- Ni$_2$Cu$_3$Bi$_3$ (P3, #143): r2SCAN+rVV10 enthalpy of formation 0.04 eV per atom
- Co$_4$CuC$_4$ (I4/m, #87): r²SCAN enthalpy of formation 0.59 eV per atom
- Nb$_6$CrGa$_3$N$_2$ (R32, #155): r²SCAN enthalpy of formation -0.71 eV per atom
- Co$_2$FeOsO$_6$ (R3, #146): r2SCAN+U enthalpy of formation -1.36 eV per atom
- SrY$_6$HfN$_8$ (Fm$\bar{3}$m, #225): r²SCAN enthalpy of formation -1.86 eV per atom
- Sc$_2$Mn$_3$Ru (P6$_3$/mmc, #194): GGA-PBEsol enthalpy of formation -0.23 eV per atom
- MnGa$_2$Si$_3$ (P2, #3): r²SCAN enthalpy of formation 0.02 eV per atom
- Nb$_3$Mn$_3$C (Fd$\bar{3}$m, #227), without spin polarization: r²SCAN enthalpy of formation -0.10 eV per atom
- WCoBe (Imma, #74): r²SCAN enthalpy of formation -0.14 eV per atom
- WSiO4 (C2/m): HSE enthalpy of formation -2.29 eV per atom
- Sr4Ga6O9Cl8 (R-3): r2SCANh enthalpy of formation -2.40 eV per atom
- SrY2ZnO5 (P21/c): r²SCAN enthalpy of formation -3.15 eV per atom
- SiTe$_2$Se$_2$ (P1, #1): r2SCAN+rVV10 enthalpy of formation -0.07 eV per atom
- Tl$_3$LuMg$_2$Cd$_4$Zn$_6$Sc$_2$S$_{18}$ (P$\bar{3}$m1, #164), without spin polarization: r²SCAN enthalpy of formation -1.20 eV per atom
- TiTa$_3$N$_6$ (Ia$\bar{3}$, #206): r²SCAN enthalpy of formation -1.33 eV per atom
- Ni3VO5 (C2/m): r2SCAN+U enthalpy of formation -1.63 eV per atom
- MgAl3O (P4/nmm): r²SCAN enthalpy of formation -1.15 eV per atom
- Ti$_2$RhCu$_2$Ge$_2$Si$_2$ (Pnma, #62): r²SCAN enthalpy of formation -0.49 eV per atom
- FePo$_2$ (P$\bar{3}$m1, #164): r2SCAN+rVV10 enthalpy of formation 0.15 eV per atom
- Ac$_2$W$_2$O$_7$ (I4$_1$/a, #88): r2SCAN+U enthalpy of formation -2.83 eV per atom
- Sr$_2$Ga$_2$Te$_5$ (Pna2$_1$, #33): r²SCAN enthalpy of formation -1.11 eV per atom
- HgCd4S5 (I-4): r2SCAN+rVV10 enthalpy of formation -0.67 eV per atom
- ScBe3B2 (P6/mmm), no spin: r²SCAN enthalpy of formation -0.09 eV per atom
- SrRu$_2$Si (Pmma, #51): r²SCAN enthalpy of formation -0.12 eV per atom
- NbFe2C2 (P-1): r2SCAN+rVV10 enthalpy of formation 0.15 eV per atom
- Ca$_3$LaAlAs$_4$ (Pnnm, #58): r²SCAN enthalpy of formation -1.34 eV per atom
- In2CrO3 (P63/mcm): r2SCAN+U enthalpy of formation -1.44 eV per atom
- CrSiTeO$_7$ (P$\bar{1}$, #2): r2SCAN+rVV10 enthalpy of formation -1.91 eV per atom
- CuCo$_2$O$_3$ (R3m, #160): r2SCAN+U enthalpy of formation -1.05 eV per atom
- FeZrO4 (P1): r2SCAN+U enthalpy of formation -2.56 eV per atom
- ReFe4 (Fmmm): r²SCAN enthalpy of formation 0.04 eV per atom
- TlTaO$_3$ (P4mm, #99): r²SCAN enthalpy of formation -2.40 eV per atom